Computed values

- Tb6OsIr (Pmc21): DFT (r2SCAN) (remark: 4f levels left out) calculated bandgap 0.00 eV